Simulation summary

Calculations on a neutral manganese-site vacancy (V(Mn)) in AlB2-type manganese diboride (B-rich limit, 24-atom supercell) with AM05 (remark: doubtful: it includes the strain energy of another functional's geometry) yield a defect formation energy of 0.84 eV.
With MS2, we obtain for the neutral copper interstitial (Cu(i)) in Ga2AlAs3 (space group I-4m2) ((001) biaxial strain ε = +1%, 30-atom cell, relative to the pure elements) (remark: doubtful: it includes the strain energy of another functional's geometry) a defect formation energy of 1.93 eV.
With r2SCAN+SOC, we obtain for neutral molybdenum on the tungsten site (Mo(W)) (site 1 of 2) in TaW2MoN4 (space group P3m1) (32-atom supercell, referenced to the pure elements) (remark: doubtful: it includes the strain energy of another functional's geometry) a defect formation energy of -0.31 eV.
Calculations on a neutral aluminum-site vacancy (V(Al)) in LuReNiAl (space group F-43m) (32-atom supercell, referenced to the pure elements) with GGA-PBEsol yield a defect formation energy of 4.81 eV.
With GGA-PBEsol, we obtain for neutral indium on the antimony site (In(Sb)) in In3As2Sb (space group P3m1) (24-atom supercell, referenced to the pure elements) (remark: doubtful) a defect formation energy of 0.97 eV.
With GGA-PBEsol, we obtain for a neutral Ga vacancy (next to 1 As and 3 P) in CuPt-ordered Ga2PAs (space group R3m) (28-atom cell, from the pure elements) (remark: doubtful) a defect formation energy of 4.03 eV.
With DFT-LDA, we obtain for a neutral zirconium-site vacancy (V(Zr)) in zirconium trichloride (ZrCl3) (space group P6_3/mcm) (Zr-rich limit, 24-atom supercell) (remark: doubtful: it includes the strain energy of another functional's geometry) a defect formation energy of 1.65 eV.
With PET-OMat-S (machine-learned potential), we obtain for a neutral vanadium-site vacancy (v(V)) in VTaC2 (space group R-3m) (28-atom supercell, referenced to the pure elements) a defect formation energy of 3.78 eV.